DFT results

* the gas-phase insertion SiH2Cl2 + GeH2 → GeH3SiHCl2: ωB97X-D3(BJ) Si···H distance for the cleaved bond in the product 3.22 Å, Mayer bond index for the cleaved Si-H bond in the product 0.00, r(Si–Ge) for the bond formed in the product 2.36 Å, Mayer's bond order for the new silicon-germanium bond in the reaction product 0.96, r(Ge–H) for the bond formed in the product 1.54 Å, Mayer's bond order for the new germanium-hydrogen bond in the reaction product 0.95
* intermediate in the aqueous cleavage of the Si-H bond of Si(GeH3)3-H (a cluster model of SiGe) by HF2⁻ with NH4⁺, 3 further explicit waters, etchant at 1 mol/L, its parts already together, associative path; at this point: adduct: B3LYP-D4/C-PCM silicon–hydrogen separation along the bond to the leaving group 1.487 Å, new-bond length d(Si–F) 1.873 Å, angle of the new bond relative to the bond to the leaving group 87 °
* intermediate in the aqueous oxidation of the Si-H bond of SiH(GeH3)(OH)-H (a cluster model of SiGe) by H2O2, 3 further explicit waters, etchant at 1 mol/L, multistep oxidation; at this point: adduct: B3LYP-D4/C-PCM silicon–hydrogen separation along the bond to the leaving group 1.489 Å
* first transition state in the aqueous cleavage of the Si-H bond of SiH(GeH3)(OH)-H (a cluster model of SiGe) by HF2⁻, 3 further explicit waters, etchant at 1 mol/L, associative path; at this point: Si-F forms: B3LYP-D4/C-PCM silicon–hydrogen separation along the bond to the leaving group 1.482 Å, modulus of the imaginary frequency ωi 145 cm⁻¹, length of the partially formed Si-F bond 2.320 Å, entering group–reaction centre–leaving group angle 79 °